Computed values

formula & case & theory & remark & ¹⁷O C_Q [MHz] \\
\hline
InGaZnO$_{4}$ (amorphous, quench rate = 3 K/ps) & O atom (bonded to 2 Ga and 1 Zn; 2.80 Å from the defect) at interstitial H (charge -1; as H on metal; nearest metals In at 1.7 Å, Zn at 2.5 Å, Ga at 2.7 Å, Ga at 2.7 Å and Ga at 3.6 Å) & HSE06 on r2SCAN geometries & such values missed their lab check; a learned potential made the glass; usually not the lowest form at this charge; includes a lasting rearrangement of the glass & 4.85 \\